First-principles data

DFT (r2SCAN) predicts that ordered AlP0.2Sb0.8 in I-4 has a formation energy of -0.34 eV per atom.

WC predicts that Sc2SeP in P63/mmc has a formation energy of -1.74 eV per atom.

mBEEF predicts that GaNbO4 in I-4 has a formation energy of -2.59 eV per atom.

SCAN predicts that ordered Nb2Ge0.5Si0.5N in P-6m2 (remark: doubtful: it includes the strain energy of another functional's geometry) has a formation energy of -0.76 eV per atom.

LAK predicts that TiGeSi in F222 has a formation energy of -0.31 eV per atom.

DFT (LDA) predicts that CsTlSe in P4/nmm has a formation energy of -0.85 eV per atom.

MACE-MPA-0 (machine-learned potential) gives Mn6GaSn2Si3 in Cmmm a formation energy of -0.08 eV per atom.

rMS-RPBEl gives ordered NbTaSi0.25Ge0.75 in Amm2 (remark: doubtful: it includes the strain energy of another functional's geometry) a formation energy of -0.38 eV per atom.

hybrid DFT (HSE06) predicts that Rb2K2OBr2 in I4/mmm has a formation energy of -1.55 eV per atom.

MS-PBEl gives TaNbSi2C4 in P3m1 a formation energy of 0.05 eV per atom.

DFT-PBEsol predicts that MgOF in C2/m has a formation energy of -2.56 eV per atom.

MACE-MPA-0 (machine-learned potential) gives LiLa2AuO2Se2 in P-4m2 a formation energy of -2.27 eV per atom.

DFT-PBEsol predicts that ordered Mg0.875Hg0.125O in Cmmm has a formation energy of -2.42 eV per atom.

DFT (r2SCAN) predicts that ordered InTe0.75S0.25 in Pm (remark: doubtful: it relaxed to a cell whose proportions differ from the given one's by over 8%) has a formation energy of -0.46 eV per atom.

DFT (r2SCAN) gives ordered Ba0.5Ca0.5Zn0.5Cd0.5 in F-43m a formation energy of -0.23 eV per atom.

vdW-DF2 predicts that Ta2S5 in C2/c (remark: doubtful: it includes the strain energy of another functional's geometry) has a formation energy of -1.15 eV per atom.

DFT-PBEsol predicts that Ba2Cu2CoO2Se2 in I4/mmm has a formation energy of -1.31 eV per atom.

optB88-vdW predicts that Rb3Bi3Te2SSe3 in Cm has a formation energy of -0.79 eV per atom.

DFT (LDA) predicts that Pt3Cu2Ge in Cmmm (remark: doubtful: it includes the strain energy of another functional's geometry) has a formation energy of -0.28 eV per atom.

BLYP gives Rb2Cs2HgP2 in R-3m a formation energy of -0.56 eV per atom.

hybrid DFT (HSE06) gives MgZnSi2P4 in I-4 a formation energy of -0.43 eV per atom.

optB86b-vdW gives ordered Hf1.5Zr0.5N in Amm2 a formation energy of -1.39 eV per atom.

DFT (r2SCAN) predicts that ordered Ga0.25Al0.75Sb0.75As0.25 in Pm has a formation energy of -0.30 eV per atom.

vdW-DF-cx gives TiMo3CN in Imm2 (remark: doubtful: it includes the strain energy of another functional's geometry) a formation energy of -0.60 eV per atom.

DFT-PBEsol gives Sr2CoAuP in P4/mmm a formation energy of -0.42 eV per atom.

DFT-PBEsol predicts that ordered Sc0.2Ga0.6In0.2N in Imm2 has a formation energy of -0.41 eV per atom.

DFT-PBEsol predicts that MgSn2S2Se in Immm has a formation energy of -0.72 eV per atom.

SevenNet-l3i5 (machine-learned potential) gives Pb3Si in Pmma (remark: doubtful: it relaxed to a cell whose proportions differ from the given one's by over 8%) a formation energy of 0.38 eV per atom.

DFT (LDA) predicts that BeZn2CdSe4 in P-42m (remark: doubtful: it includes the strain energy of another functional's geometry) has a formation energy of -0.62 eV per atom.

rSCAN predicts that HfNiGe in Pnma (remark: doubtful: it includes the strain energy of another functional's geometry) has a formation energy of -0.78 eV per atom.

DFT (r2SCAN) predicts that Mg4NbPN6 in Cm has a formation energy of -1.13 eV per atom.

DFT (LDA) predicts that Ca3GaO in Pm-3m has a formation energy of -1.57 eV per atom.